DFT results

Rb2InGaAs2O [Cm] by HSE06 hybrid DFT => calculated smallest direct gap 1.643 eV
CdHg3STe3 [Pmm2], on the lattice of ZnHg3STe3 by DFT (PBEsol) => average nearest-neighbor distance 2.638 Å, ⟨dNN⟩ (Cd site, 4-fold coordination) 2.646 Å
LaLuAsBi [R3m] by r2SCAN meta-GGA => atomic volume 29.5 A^3/atom
C10H10O4Te2 [P-1], at p = 1 GPa by GW (G0W0 from r2SCAN) => calculated bandgap 4.45 eV
barium strontium hafnium oxide (BaSrHf2O6) [Fm-3m] by HSE06 hybrid DFT => formation enthalpy -3.44 eV atom⁻¹
Mg2CuScS4 [Pmm2] by HSE06 hybrid DFT => atomic volume 22.2 A^3/atom
KPuCO5 [P6_3/mmc] by r2SCAN meta-GGA (remark: doubtful) => frequency of the lowest Γ-point optical mode (negative values denote imaginary frequencies) 47.97 1/cm
tungsten iron silicide (WFe3Si2) [P4/mmm], at p = 6 GPa by WC => average DOS within approximately ±0.2 eV of the Fermi level 0.509 states/eV per atom